Calculated properties

When a Ga atom (bonded to 5 O at 1.91 to 1.99 Å) in amorphous In-Ga-Zn-O (In:Ga:Zn = 4:1:1) (quenched structure 5, no defects) is calculated with HSE06 on r2SCAN geometries (remark: such values missed their lab check; a learned potential made the glass), the C_Q(⁷¹Ga) is 10.1 MHz.
We ran RPBE//rev-vdW-DF2 on H2* dissociation to 2 H* on TaSi2(10-12) (Si-terminated, 5.2 Cl/nm² precoverage) (surface cell area 1.53 nm²) and found that its transition-state energy relative to the adsorbed reactant is 0.22 eV, its Ea,rev (from separately adsorbed products) is 0.63 eV and its transition-state energy referenced to the vapour-phase reactant is 0.23 eV.
When the reaction O-TiCl3* + H2O → O-TiCl2(OH)* + HCl (co-reactant's ligand exchange; following O-H* + TiCl4 → O-TiCl3* + HCl; the grafted Ti is bonded to one O and two OH of the surface) on hydroxylated hexagonal La2O3(0001) at a coverage of 10.0 OH per nm² (1.20 nm² surface cell) is calculated with transition-state theory on RPBE//r2SCAN+rVV10 (remark: r2SCAN+rVV10 missed its lab check on barriers; the barrier may be largely the molecule's release from another site), the common logarithm of the barrier-crossing frequency per free site, in s⁻¹, from the gas at 1 Torr and 200 °C is -1.5, the common logarithm of the barrier-crossing frequency per free site, in s⁻¹, from the gas at 1 Torr and 300 °C is -0.7, the common logarithm of the barrier-crossing frequency per free site, in s⁻¹, from the gas at 1 Torr and 400 °C is -0.1, the log10 k_ads→TS (k in s⁻¹) at 100 °C is 3.2, the log10 k_ads→TS (k in s⁻¹) at 200 °C is 5.4 and the log10 k_ads→TS (k in s⁻¹) at 300 °C is 6.9.
When HfO2:Cr (Pca2₁, 12.5% cation-site substitution, 3.12% of O sites vacant for charge balance) (stress-free, one Hf28Cr4O62 SQS, homogeneous ferroelectric reversal along the tetragonal-mediated path) is calculated with r2SCAN (remark: not checked against measurements; the tetragonal structure is distorted), the polarization switching barrier is 102.8 meV per formula unit, the end-point energy difference of the switching path (final minus initial) at fixed dopant arrangement is 38.9 meV per formula unit and the spontaneous polarization Ps (half the switched charge along c) is 38.0 μC/cm².
We ran collision-limit rate theory on PBE0-D3(BJ)//ωB97X-D3(BJ) on the gas-phase ligand exchange ScCp2Cl + Si2H6 → ScHCp2 + SiH3SiH2Cl (remark: not checked against measurements; no saddle was found, and the real rate may be far lower) and found that its upper bound on log10(k∞/cm³ molecule⁻¹ s⁻¹) at 100 °C is -27.2, its upper bound on log10(k∞/cm³ molecule⁻¹ s⁻¹) at 200 °C is -23.3, its upper bound on log10(k∞/cm³ molecule⁻¹ s⁻¹) at 300 °C is -20.7 and its upper bound on log10(k∞/cm³ molecule⁻¹ s⁻¹) at 400 °C is -18.9.
We ran r2SCAN+rVV10 on a shorted capacitor of polar (Pca21) ZrO2 (001) between Ti-ended TiN(111) electrodes (8 cation planes thick, rock-salt TiN strained to fit the film, abrupt single-domain model, polarization counted from cubic fluorite, with 1/2 O removed for each outermost cation at its top interface, polarized toward the top interface, planes counted from the interface that the polarization points away from) (remark: not checked against measurements) and found that its DOS at the Fermi level in cation layer 1 is 0.24 per eV per cation, its DOS at the Fermi level in cation layer 2 is 0.019 per eV per cation, its DOS at the Fermi level in cation layer 3 is 0.0028 per eV per cation, its DOS at the Fermi level in cation layer 4 is 0.0021 per eV per cation, its DOS at the Fermi level in cation layer 5 is 0.010 per eV per cation and its DOS at the Fermi level in cation layer 6 is 0.12 per eV per cation.
We ran r2SCAN on Zn at the Σ3 (111)[1-10] symmetric tilt grain boundary in fcc Ir (substituting for Ir 2.2 Å from the boundary plane, one solute atom per 0.77 nm²) (remark: this method missed its lab check) and found that its dopant or impurity segregation energy, bulk Ir substitutional site as zero (negative if trapped) is -0.13 eV.
When the first-order saddle point on the gas-phase ligand-exchange pathway from NbF5 + In(CH3)3 to Nb(CH3)F4 + In(CH3)2F (spin multiplicity 1, reaction step 2/2) is calculated with ωB97X-D3(BJ), the In–F distance (bond formed in the reaction) is 2.12 Å and the Mayer bond order of the new In–F bond made by the reaction is 0.36.
When gaseous Ir(CNMe) (name: (methyl isocyanide)iridium) is calculated with binary-encounter-Bethe (BEB) theory on G0W0 levels//ωB97X-D3(BJ) (remark: not checked against measurements), the electron-impact ionisation rate coefficient for Maxwellian electrons at kT = 2 eV is 1.8e-15 m³/s, the electron-impact ionisation rate coefficient for Maxwellian electrons at kT = 3 eV is 8.9e-15 m³/s, the electron-impact ionisation rate coefficient for Maxwellian electrons at kT = 5 eV is 3.9e-14 m³/s and the electron-impact ionisation rate coefficient for Maxwellian electrons at kT = 10 eV is 1.5e-13 m³/s.
We ran PBEsol on a freestanding 1.21 nm (100) film of Ni [Fm-3m] (7-monolayer film, J ∥ [011], 300 K) (remark: not checked against measurements) and found that its ballistic conductance per unit width is 25.5 G₀/nm, its ballistic conductance per unit cross-sectional area is 1.63 ×10¹⁵ S/m², its conductance per unit cross section relative to bulk in the ballistic limit is 0.857, its conductivity relative to bulk at the same constant relaxation time is 0.828 and its relative contribution of the majority spin channel to the total ballistic conductance is 33 %.
We ran HSE06 on wurtzite-type ZnS with magnesium substituted on 16.7% of the cation sites (σ = 0, monodomain, single SQS configuration, Zn40Mg8S48) (remark: not checked against measurements) and found that its piezoelectric coefficient d33 is 3.0 pm/V, its piezoelectric coefficient d31 is -1.7 pm/V, its piezoelectric coefficient d15 is -4.4 pm/V and its effective piezoelectric coefficient d33,f of a clamped film along c is 1.84 pm/V.
We ran PBEsol on polar o-Hf0.5Zr0.5O2 co-doped on the cation sublattice with Y (3.12%) and P (3.12%) (fully relaxed Hf15Zr15YPO64 supercell, one special quasi-random structure) and found that its mean static dielectric constant at fixed strain is 24.5, its static dielectric constant along the long a axis at fixed strain is 21.3, its static dielectric constant along b at fixed strain is 26.2 and its clamped static relative permittivity along the polar axis c is 26.1.
We ran HISS on Fe on Ti's site in rutile TiO2 [P42/mnm] (net spin 4 μB at charge +2 and 3 μB at charge +1) (remark: one charge is never the lowest (negative U); the spin is unsure; a lower electronic state was found; depends on the cell's size; the host also self-traps holes; such values missed their lab check) and found that its vertical photoionization energy for hole emission from charge state +2 is 2.04 eV.
When an O atom (bonded to 1 In and 2 Ga; 2.74 Å from the defect) at an O vacancy with one H 2.1 Å away (charge -1; as H on metal; the missing O was bonded to 1 In and 2 Ga; the metals nearest to the vacant site are Ga at 1.6 Å, Ga at 1.6 Å, In at 2.3 Å, Ga at 3.5 Å and Ga at 3.8 Å) in amorphous In-Ga-Zn oxide (In:Ga:Zn = 2:3:1) is calculated with r2SCAN (remark: such values missed their lab check; a learned potential made the glass; metals trap two of the electrons, and in HSE06 such forms are almost never as stable as charge +1), the C_Q(¹⁷O) is 4.22 MHz and the quadrupolar asymmetry is 0.89.
We ran HSE06 ΔSCF on r2SCAN geometries on a nearest-neighbor Mg(Ga)–Ga(As) pair in GaAs (charge +3, atom: Mg with 3 As at 2.74 Å and 6 Ga at 2.77 to 3.26 Å, part of the defect) (remark: such values missed their lab check, which had only other elements; one k-point can split like atoms by about 0.3 eV; the frozen core may make Mg's shifts 10 to 20% too large) and found that its Mg 2p BE shift referenced to the magnesium-on-gallium defect with charge -1 is 2.27 eV.
We ran RPBE//rev-vdW-DF2 on Ru(CH2CHCHCH2)(CO)3(a) → Ru(CO)3(a) + CH2CHCHCH2(a) on the ruthenium (0001) surface (remark: a ligand is bound by another atom than usual) and found that its transition-state energy relative to the adsorbed reactant is 0.30 eV.